First-principles data

DD-PBE0 on HSE06 geometries predicts that the O_i–La_Al pair in alpha-alumina (charge +2, spin 1, about C1 symmetry, nucleus: O with 1 O at 1.32 Å, 2 Al at 1.88 to 2.11 Å and 1 La at 2.60 Å, 5.15 Å from the atom with the most spin) has a ¹⁷O Fermi contact term of -14.8 MHz, an A_dip(¹⁷O) (A∥ = A_iso + 2A_dip) of -27.9 MHz, a ¹⁷O CQ of -15.2 MHz and an integrated spin magnetization in the atom's Voronoi volume of 0.287 electrons.
r2SCAN on HSE06 geometries predicts that Se_O in monoclinic hafnium oxide (space group P2_1/c) (charge +1, spin 1/2, on the O site with 3 Hf at a mean 2.08 Å, about C1 symmetry, nucleus: O with 4 Hf at 2.17 to 2.27 Å, 2.81 Å from the atom with the most spin) (remark: this charge is never the stable one; in a test radical the isotropic part was over 25% off the all-electron value) has a ¹⁷O Fermi contact term of -29.1 MHz and an A_dip(¹⁷O) (A∥ = A_iso + 2A_dip) of -10.0 MHz.
r2SCAN on HSE06 geometries gives the O_i–Zr_Ga pair in β-gallium oxide (space group C2/m) (charge 0, spin 1/2, on the Ga site with 6 O at a mean 2.00 Å, about C1 symmetry, nucleus: O with 3 Ga at 1.84 to 1.94 Å, 2.19 Å from the atom with the most spin) (remark: this charge is never the stable one; in a test radical the isotropic part was over 25% off the all-electron value) a ¹⁷O Fermi contact term of -50.3 MHz and an A_dip(¹⁷O) (A∥ = A_iso + 2A_dip) of -25.4 MHz.
PBEsol on HSE06 geometries gives Ni_Ti in rutile titanium dioxide (charge -2, spin 1, about D2h symmetry, nucleus: O with 2 Ti at 1.86 to 1.87 Å and 1 Ni at 2.05 Å, 2.05 Å from the atom with the most spin, mean of 4 alike) a ¹⁷O Fermi contact term of -18.6 MHz, an A_dip(¹⁷O) (A∥ = A_iso + 2A_dip) of -5.27 MHz, a ¹⁷O CQ of 1.51 MHz and an integrated spin magnetization in the atom's Voronoi volume of 0.061 electrons.